DFT results

formula; symmetry; system; functional; remark; formation enthalpy [eV]
Al4In2PSb5; P1; neutral Al vacancy (site 4 of 4), 24-atom cell, from the pure elements; HSE06; doubtful: it includes the strain energy of another functional's geometry; 3.48
NiRh3; I4/mmm; neutral Ni vacancy, 32-atom cell, Rh-rich; r2SCAN; -; 1.59
ZnCaSrPAs; Cmc2_1; neutral Zn-on-P antisite, 30-atom cell, from the pure elements; r2SCAN+D3(BJ)-ATM; doubtful: it includes the strain energy of another functional's geometry; 3.67
ZnAu2Pd9; P4/mmm; neutral Pd-on-Au antisite, 24-atom cell, from the pure elements; HSE06; doubtful: it includes the strain energy of another functional's geometry; 0.25
FeRuP4; P2/m; neutral Ru vacancy, 24-atom cell, from the pure elements; MACE-MPA-0+D3(BJ) (machine-learned potential); -; 3.55
In6P4AsSb; C2; neutral P vacancy (site 4 of 4), 36-atom cell, from the pure elements; SCAN+rVV10; doubtful: it includes the strain energy of another functional's geometry; 2.12
RhY2Si2; C2/m; neutral Y-on-Rh antisite, 30-atom cell, from the pure elements; TM; doubtful: it includes the strain energy of another functional's geometry; 2.68
PtSn4S10; P-3m1; neutral Pt-on-Sn antisite (site 2 of 2), 45-atom cell, from the pure elements; r2SCAN+rVV10; doubtful: it includes the strain energy of another functional's geometry; -0.04
Al5InSb6; Pm; neutral In vacancy, 48-atom cell, from the pure elements; PET-OMat-S (machine-learned potential); -; 2.07
Bi4Ba3O12; Im-3; neutral O vacancy, 38-atom cell, from the pure elements; HSE06; doubtful: it includes the strain energy of another functional's geometry; 0.85
CuAuPdY3Mg3; P3; neutral interstitial Y, 27-atom cell, from the pure elements; PET-OMat-S (machine-learned potential); doubtful: a label or description may not fit the structure that was computed; 2.78
Ni4PdV; F-43m; neutral vanadium vacancy, 24-atom cell, from the pure elements; r2SCAN+SOC; doubtful: it includes the strain energy of another functional's geometry; 3.57